First-principles data

Within the RPA on the bulk modulus (on r²SCAN's orbitals), chalcopyrite MgSnP2 is found to have a bulk modulus K calculated within the RPA of 66.4 GPa. Zr3CuO (Cmcm) was studied in the RPA on the bulk modulus (on r²SCAN's orbitals), where its bulk modulus K calculated within the RPA equals 153.7 GPa. Within the RPA on the bulk modulus (on r²SCAN's orbitals), zinc selenate (ZnSeO4) (F-43m) is found to have a bulk modulus K calculated within the RPA of 68.2 GPa. PdSn (Pnma) was studied in the RPA on the bulk modulus (on r²SCAN's orbitals), where its bulk modulus K calculated within the RPA equals 117 GPa. Y4BiTe3 (I4/mmm) was studied in the RPA on the bulk modulus (on r²SCAN's orbitals), where its bulk modulus K calculated within the RPA equals 66.6 GPa. Ti3GaC (Pm-3m) was studied in the RPA on the bulk modulus (on r²SCAN's orbitals), where its bulk modulus K calculated within the RPA equals 158 GPa. Sr5Bi2O2 (P4/mmm) was studied in the RPA on the bulk modulus (on r²SCAN's orbitals), where its bulk modulus K calculated within the RPA equals 48.5 GPa. TiPtSi (Pnma) was studied in the RPA on the bulk modulus (on r²SCAN's orbitals), where its bulk modulus K calculated within the RPA equals 200 GPa. Li3RhAl4 (I4/mmm) was studied in the RPA on the bulk modulus (on r²SCAN's orbitals), where its bulk modulus K calculated within the RPA equals 79 GPa. Within the RPA on the bulk modulus (on r²SCAN's orbitals), Zr3N (R-3c) is found to have a bulk modulus K calculated within the RPA of 143 GPa. Within the RPA on the bulk modulus (on r²SCAN's orbitals), Ti3GeO8 (Cmmm) is found to have a bulk modulus K calculated within the RPA of 235 GPa. Within the RPA on the bulk modulus (on r²SCAN's orbitals), Sr2OTe (P4/nmm) is found to have a bulk modulus K calculated within the RPA of 50 GPa.